Calculated properties

With PBE, we obtain for a (101̄0)-oriented trigonal Al₆As₅P surface (P31m) (slab thickness = 12.0 Å) an E_surf of 0.7 J/m2. With RPBE, we obtain for a (112̄0)-oriented trigonal ordered ZnS₀.₅Se₀.₅ surface (P3m1) (slab thickness = 5.9 Å) (remark: doubtful: it includes the strain energy of another functional's geometry) an E_surf of 0.2 J/m2. Calculations on the (010) surface of GaAl2P2As (Imm2) (3.9 Å film) with LDA (remark: doubtful: it includes the strain energy of another functional's geometry) yield an E_surf of 0.8 J/m2. Calculations on the (11-20) surface of wurtzite InN (P63mc) (3.5 Å film) with PET-MAD-S 1.6 (machine-learned potential) yield an E_surf of 1.3 J/m2. With PBEsol, we obtain for a (112̄0)-oriented trigonal Bi₃Se₂S surface (P3̄m1) (slab thickness = 4.5 Å) an E_surf of 0.3 J/m2. With SCAN, we obtain for a (001)-oriented rock-salt rubidium fluoride surface (slab thickness = 14.4 Å) (remark: doubtful: it includes the strain energy of another functional's geometry) an E_surf of 0.2 J/m2. Calculations on a (010) slab of alumotantite (aluminum tantalate) (slab thickness = 16.9 Å) with PBE (remark: doubtful: it includes the strain energy of another functional's geometry) yield an E_surf of 1.4 J/m2. Calculations on the (110) surface of Au (Fm-3m) (7.2 Å film) with SevenNet-l3i5 (machine-learned potential) yield an E_surf of 1.0 J/m2. When Au (fcc, Fm-3m) is measured, the mean surface energy is 1.4 J/m² (solid surface tension). With r2SCAN, we obtain for the (10-10) surface of Ti3Ta3Ru4Cu2 (P-3m1) (11.4 Å film) (remark: doubtful: it includes the strain energy of another functional's geometry) an E_surf of 2.6 J/m2. With SevenNet-0 (machine-learned potential), we obtain for the (100) surface of Y3Al2 (P42/mnm) (4.1 Å film) an E_surf of 1.0 J/m2. Calculations on a (110)-oriented tetragonal potassium sodium chloride K₂NaCl₃ surface (I4/mmm) (slab thickness = 9.3 Å) with PET-OMat-S (machine-learned potential) yield an E_surf of 0.1 J/m2. Calculations on a (001)-oriented cubic vanadium gallium sulfide V₄GaS₈ surface (F4̄3m) (slab thickness = 9.7 Å) with SevenNet-l3i5 (machine-learned potential) yield an E_surf of 0.3 J/m2. Calculations on the (110) surface of YSc2In2N5 (I4mm) (9.4 Å film) with PET-OMat-S (machine-learned potential) yield an E_surf of 0.8 J/m2. Calculations on the (010) surface of CaAg (Cmcm) (22.8 Å film) with PBE (remark: doubtful) yield an E_surf of 0.6 J/m2. With PET-OMat-S (machine-learned potential), we obtain for a (100)-oriented orthorhombic ordered PdGe₀.₅Si₀.₅ surface (Pmn2₁) (slab thickness = 7.0 Å) an E_surf of 1.1 J/m2. With PBE, we obtain for a (001)-oriented orthorhombic tungsten molybdenum silicide W₂MoSi₆ surface (C222) (slab thickness = 6.6 Å) (remark: doubtful: it includes the strain energy of another functional's geometry) an E_surf of 2.1 J/m2.